DFT results

* GaAl4N5 (I-4), (100) surface, 7.0 Å film: rev-vdW-DF2 (remark: doubtful: it includes the strain energy of another functional's geometry) surface energy γ 4.22 J m⁻²
* MgCu2O3 (Pmmn), Ir substituting for Mg, 1 in 8: r2SCAN+D3(BJ)-ATM electron spin polarization in an energy window around EF -7.47 %, largest atomic spin magnetic moment 0.563 Bohr magnetons
* Al2 La4 O1 (I4/mmm): SevenNet-0 (machine-learned potential) VRH shear modulus G 12.53 GPa, aggregate Young's modulus Y (VRH) 35.02 GPa, C11 111.3 GPa, C12 55.21 GPa, C13 35.96 GPa, C33 63.67 GPa
* Bi2 Mg1 O4 (C2/m), (010) surface plane, d_slab = 8.4 Å: HSE06 computed minimum direct band gap 3.348 eV
* Hf1 In2 (P4/mmm), C_i^0 center, in the hafnium-rich limit, using a cell of 24 atoms: r2SCAN-L (remark: doubtful: it includes the strain energy of another functional's geometry) formation enthalpy -0.34 eV
* Ag3 Pt1 (Pm-3m), (311) surface plane, d_slab = 3.6 Å: r2SCAN work function φ 4.43 eV
* Mo2 Ti3, thin film exposing the (0001) face, film thickness ~9 Å, {111}-oriented with respect to the parent cubic axes, Mn in place of the outermost Ti: MS0 D(E) averaged from about 0.2 eV below to about 0.2 eV above EF 0.762 states/eV per atom
* Cl8 F4 K1 Rb3 (I4/mmm): LDA (remark: doubtful: it includes the strain energy of another functional's geometry) E_mix (ref. RbCl2F and KCl2F, both P4/mmm) 0.273 meV/atom
* C2 Hf7 N5 (I4/mmm), Ti_Hf center (site 3 of 4), doped with 7.14% titanium: r2SCAN length of lattice vector a 3.207 Å, unit cell dimension c 31.92 Å, average distance from the impurity site to the 6 nearest atoms 2.280 Å, ΔV_atom/V_atom -1.083 %
* SrSiO3 (Pm-3m), Bi substituting for Sr, 1 in 8: AM05 (remark: doubtful) total spin magnetic moment of the cell 0.250 Bohr magnetons, largest atomic spin magnetic moment 0.018 Bohr magnetons
* simple cubic Po: SOGGA D(E) averaged from about 0.2 eV below to about 0.2 eV above EF 0.583 states/eV per atom, average Fermi velocity 15.88 10⁵ m/s
* Co2 Ni6 Sc1 Ti3 (Cm): SOGGA D(E) averaged from about 0.4 eV below to about 0.4 eV above EF 1.157 states/eV per atom